Simulation summary

HISS gives a non-defective Si-N bond near the interface of a nitrided SiO2 layer on Si(001) (1.5 Å into the amorphous SiO2 from interface 1, total charge 0, reaction: Si-N + NH3 → Si-NH2 + H-N) (remark: one path at one site in one model; not checked against measurements) an activation barrier in the forward direction of 0.82 eV, a backward barrier of 0.35 eV and an energy of the final state relative to the initial state of 0.47 eV.